Computed values

compound; symmetry; system; theory; remark; result
cubic titanium monocarbide; Fm3̄m, No. 225; interstitial I atom (Iᵢ), minimum-energy configuration, I_C plus kicked-out C, I coordination 6 Ti + 13 C, off-lattice host C, μ_I from HI (reactant) and H₂ (product); RPBE on rescaled r²SCAN geometries; "not checked against measurements; the small cell strains the interstitial, raising its energy"; "E_sol (no ZPE) 9.45 eV; solution energy E_sol with r²SCAN ZPE 9.49 eV"
cubic niobium metal; Im3̄m, No. 229; substitutional Sc dopant (Sc_Nb); PBEsol on r²SCAN geometries; not checked against measurements; dissolution energy of Sc, referenced to bulk Sc 0.61 eV
interstitial Ca atom in borosilicate glass with a B:Si ratio of 4:15; -; in charge state +2, E_F = (E_VBM + E_CBM)/2, averaged over the most favourable site per cell; HSE06 on r²SCAN geometries; "not checked against measurements; the glass is a bond-switching model"; solution energy relative to a free Ca atom -3.82 eV
Ca_i in amorphous Si₂N₂O; -; in charge state +2, E_F = (E_VBM + E_CBM)/2, averaged over the most favourable site per cell; DD-PBE0 on r²SCAN geometries; "not checked against measurements; a learned potential made the glass; the guest binds to a flaw of the glass in some cells"; solution energy relative to a free Ca atom -3.59 eV